[rev-vdW-DF2] reaction Rh(C2H4)2(Cp)* + O* → Rh(cyclo[CCHCHCHCH])(C2H4)2* + OH* on Rh(111) precovered with 10.2 O per nm², supercell area of 1.57 nm²: C-H separation at the saddle point for the dissociating bond = 1.35 Å, forming H-O bond distance at the TS = 1.33 Å, TS imaginary mode frequency with a frozen slab (absolute value) = 1227 cm⁻¹, net charge on the adsorbate at the saddle point (Bader partitioning) = -0.11 e, zero-point energy correction to the forward activation energy = -0.18 eV
[rev-vdW-DF2] the reaction CH3CHNCH3* → CH3CNCH3* + H* on Al-terminated θ-CuAl2(001): C-H separation at the saddle point for the dissociating bond = 1.58 Å, TS imaginary mode frequency with a frozen slab (absolute value) = 511 cm⁻¹, net charge on the adsorbate at the saddle point (Bader partitioning) = -1.57 e, zero-point energy correction to the forward activation energy = -0.16 eV
[rev-vdW-DF2] decomposition of surface-bound CH3CH2C(O)CHCHCHC to surface-bound CH3CH2C(O)CHCCHC and hydrogen adatom on Ru(0001): C-H separation at the saddle point for the dissociating bond = 1.57 Å, TS imaginary mode frequency with a frozen slab (absolute value) = 819 cm⁻¹, net charge on the adsorbate at the saddle point (Bader partitioning) = -1.12 e, zero-point energy correction to the forward activation energy = -0.11 eV
[rev-vdW-DF2] reaction Ni(iPr-amd)* → Ni(CH3CH(CH3)NC(CH2)NCH(CH3)CH3)* + H* on Ni/Si-terminated NiSi(111), iPr-amd: N,N'-diisopropylacetamidinate: C-H separation at the saddle point for the dissociating bond = 1.70 Å, TS imaginary mode frequency with a frozen slab (absolute value) = 434 cm⁻¹, net charge on the adsorbate at the saddle point (Bader partitioning) = -1.51 e, zero-point energy correction to the forward activation energy = -0.22 eV
[rev-vdW-DF2] surface reaction HCN_ads → CN_ads + H_ads on IrAl(110), Al/Ir termination: C-H separation at the saddle point for the dissociating bond = 1.20 Å, TS imaginary mode frequency with a frozen slab (absolute value) = 489 cm⁻¹, net charge on the adsorbate at the saddle point (Bader partitioning) = -0.67 e, zero-point energy correction to the forward activation energy = -0.10 eV
[rev-vdW-DF2] reaction W(N(CH3)2)* → W(CH3NCH2)* + H* on W(110): C-H separation at the saddle point for the dissociating bond = 1.56 Å, TS imaginary mode frequency with a frozen slab (absolute value) = 920 cm⁻¹, net charge on the adsorbate at the saddle point (Bader partitioning) = -0.23 e, zero-point energy correction to the forward activation energy = -0.18 eV
[rev-vdW-DF2] cyclo[CH2CH2CH2CH2CH2]* → cyclo[CH2CH2CH2CH2CH]* + H* on Al/Rh-terminated RhAl(110): C-H separation at the saddle point for the dissociating bond = 1.72 Å, TS imaginary mode frequency with a frozen slab (absolute value) = 836 cm⁻¹, net charge on the adsorbate at the saddle point (Bader partitioning) = -0.15 e, zero-point energy correction to the forward activation energy = -0.13 eV
[rev-vdW-DF2] the reaction CHC* → C2* + H* on Si-terminated Mo3Si(110): C-H separation at the saddle point for the dissociating bond = 1.53 Å, TS imaginary mode frequency with a frozen slab (absolute value) = 885 cm⁻¹, net charge on the adsorbate at the saddle point (Bader partitioning) = -2.13 e, zero-point energy correction to the forward activation energy = -0.13 eV
[rev-vdW-DF2] CH3* + O* -> CH2* + OH* on Mo (110): C-H separation at the saddle point for the dissociating bond = 1.57 Å, forming H-O bond distance at the TS = 1.21 Å, TS imaginary mode frequency with a frozen slab (absolute value) = 1384 cm⁻¹, net charge on the adsorbate at the saddle point (Bader partitioning) = -1.48 e, zero-point energy correction to the forward activation energy = -0.13 eV
[rev-vdW-DF2] N(CH3)2* dissociation to CH3NCH2* + H* over ε-TaN(10-11) with N termination: C-H separation at the saddle point for the dissociating bond = 1.78 Å, TS imaginary mode frequency with a frozen slab (absolute value) = 267 cm⁻¹, net charge on the adsorbate at the saddle point (Bader partitioning) = -0.63 e, zero-point energy correction to the forward activation energy = -0.15 eV
[rev-vdW-DF2] the reaction Ir(EtCp)(chd)* → Ir(cyclo[C(CHCH3)CHCHCHCH])(chd)* + H* on Ir(211), chd: 1,3-cyclohexadiene (remark: the saddle is mainly another motion than the bond's breaking): C-H separation at the saddle point for the dissociating bond = 1.16 Å, TS imaginary mode frequency with a frozen slab (absolute value) = 148 cm⁻¹, net charge on the adsorbate at the saddle point (Bader partitioning) = -0.10 e, zero-point energy correction to the forward activation energy = -0.05 eV
[rev-vdW-DF2] Ni(111): cyclo[CH2CH2CH2CHCH]* → cyclo[CH2CH2CHCHCH]* + H*: C-H separation at the saddle point for the dissociating bond = 1.48 Å, TS imaginary mode frequency with a frozen slab (absolute value) = 870 cm⁻¹, net charge on the adsorbate at the saddle point (Bader partitioning) = -0.24 e, zero-point energy correction to the forward activation energy = -0.16 eV